First-principles data

Er$_{2}$Ge$_{2}$O$_{7}$ (space group P4$_{1}$2$_{1}$2), Er-site Mg (MgEr), in the growth that favours it most by r2SCAN with HSE06 band edges => energy of defect formation with the Fermi level at the gap centre 0.77 eV
Mn0.25Sc0.75CoSi (space group Pnma), random alloy by r²SCAN => alloy formation energy relative to the end members 25.5 meV per atom, interaction parameter Ω 0.408 eV per shared site, crystal density 5.34 g/cm^3, relative volume of mixing ΔV$_{mix}$/V$_{Vegard}$ 0.5 %
paraguanajuatite (Bi$_{2}$Se$_{3}$), neutral Se vacancy defect (VSe), site 6c at 0 0 0.21, Se-rich by r2SCAN+rVV10 => E$_{f}$ 1.9 eV
(100) Zr$_{3}$TiO surface (space group Pm$\bar{3}$m), ZrTi-terminated, with Zr$_{2}$O beneath and, on the other side, Zr$_{2}$O-terminated, with ZrTi beneath by r²SCAN => mean surface excess energy per unit area 1.63 J/m^2, mean surface stress (f$_{xx}$ + f$_{yy}$)/2 (tension positive) 2.3 N/m
(100) cubic Laves phase HoIr$_{2}$ surface, Ho-terminated, with 2 Ir beneath and, on the other side, terminated by 2 Ir, with Ho beneath by r²SCAN => mean surface excess energy per unit area 2.26 J/m^2, mean surface stress (f$_{xx}$ + f$_{yy}$)/2 (tension positive) 2.5 N/m
Mg$_{6}$CdZnO$_{8}$ (space group P4/mmm), O vacancy defect (VO), site 2f at 0 0.5 0 by r2SCAN with HSE06 band edges (remark: further charges may be stable) => no. of unpaired electrons for defect charge +2 0.00, no. of unpaired electrons for defect charge +1 1, no. of unpaired electrons for defect charge 0 0.00
BeSe (space group P42/mnm), (100) surface, ending in Be over Se, from the bulk band edges by HSE => electron affinity (EA) 2.8 eV
(11$\bar{1}$) AuAsO$_{4}$ surface (space group C2/c), terminated by O (out of AsO$_{2}$), with AsO (out of AsO$_{2}$) and O beneath, from the bulk band edges by r²SCAN => ionization energy 8.0 eV
(120) perovskite MnVO$_{3}$ surface, terminated by O (out of MnO$_{2}$), with O, MnO (out of MnO$_{2}$) and 2 V beneath by r²SCAN => site-projected magnetic moment of the outermost Mn atoms 3.88 Bohr magnetons, site-projected magnetic moment of the outermost V atoms 0.29 Bohr magnetons
(111) Ag$_{2}$CdSnSeS$_{3}$ surface (space group Cm), S-terminated, with Sn beneath, from the bulk band edges by HSE => ionization energy 6.0 eV
(10$\bar{1}$0) alpha-B$_{2}$O$_{3}$ surface, B-terminated, with O (out of BO$_{2}$) and O beneath, from the bulk band edges by HSE => ionization energy 9.7 eV
(10$\bar{1}$0) Hf$_{3}$Al$_{3}$C$_{5}$ surface (space group P6$_{3}$/mmc), terminated by Al$_{2}$C (out of Hf$_{2}$Al$_{2}$C$_{3}$), with AlC$_{2}$ (out of Hf$_{2}$Al$_{2}$C$_{4}$), 2 Hf (out of Hf$_{2}$Al$_{2}$C$_{3}$), Al$_{2}$C$_{3}$ (out of Hf$_{2}$Al$_{2}$C$_{3}$), Hf$_{2}$AlC$_{2}$ (out of Hf$_{2}$Al$_{2}$C$_{4}$), Hf$_{2}$C$_{2}$ (out of Hf$_{2}$Al$_{2}$C$_{3}$) and Hf$_{2}$Al$_{2}$C$_{3}$ beneath by r²SCAN => surface energy per unit area 2.4 J/m^2